| crystal | space group | method | result |
|---|---|---|---|
| CsRe(PO4)2 | No. 147 | r2SCAN shifted to the HSE06 gap | computed onset above band gap 0.16 eV; onset of direct absorption at 10 per μm 1.89 eV; efficiency of an ideal solar cell 0.5 μm thick by direct absorption 17.8 % |
| K3Sc2AlSe6 | No. 12 | r2SCAN+rVV10 shifted to the HSE06 gap | computed onset above band gap 0.46 eV; onset of direct absorption at 10 per μm 3.08 eV; direct absorption at 589 nm 0.00 per μm; efficiency of an ideal solar cell 0.5 μm thick by direct absorption 7.2 % |